Calculated properties

According to r²SCAN, NaFe<sub>4</sub>P<sub>12</sub> [Im-3, cubic] has a net magnetic moment of 0.16 μB per atom. According to r²SCAN, Ca3YTe4 [P4/mmm] has a net magnetic moment of 0.00 μB per atom. At the r²SCAN level, Na4Ga3Ti3O12Cl [P-43n] shows a net magnetic moment of 0.00 μB per atom. According to r²SCAN, Sr<sub>2</sub>Mg<sub>2</sub>Ta<sub>3</sub>Fe<sub>2</sub>Ni<sub>2</sub>Sb<sub>5</sub>S<sub>2</sub> [I-4m2, tetragonal] has a net magnetic moment of 0.00 μB per atom. According to r²SCAN, Sn<sub>5</sub>SeS<sub>4</sub> [Ama2, orthorhombic] has a net magnetic moment of 0.00 μB per atom. According to r²SCAN, HfTi<sub>5</sub>O<sub>6</sub> [P-62m, hexagonal] has a net magnetic moment of 0.00 μB per atom. According to r²SCAN, Tb<sub>12</sub>P<sub>3</sub>Se<sub>10</sub> [R3, rhombohedral] (remark: 4f moments left out) has a net magnetic moment of 0.00 μB per atom. At the r²SCAN level, MgNi<sub>3</sub>C [Pm-3m, cubic] (remark: the magnetic order is undecided) shows a net magnetic moment of 0.11 μB per atom. At the r²SCAN+rVV10 level, InGeAsS [P6<sub>3</sub>mc, hexagonal] shows a net magnetic moment of 0.00 μB per atom. At the r²SCAN+rVV10 level, Cu2ZnGeTe4 [Pc] shows a net magnetic moment of 0.00 μB per atom. At the r²SCAN level, Na<sub>3</sub>PO<sub>4</sub> [I-42m, tetragonal] shows a net magnetic moment of 0.00 μB per atom. At the r²SCAN level, Sm<sub>3</sub>Pd<sub>8</sub>Sb<sub>4</sub> [Fm-3m, cubic] (remark: 4f moments left out) shows a net magnetic moment of 0.00 μB per atom.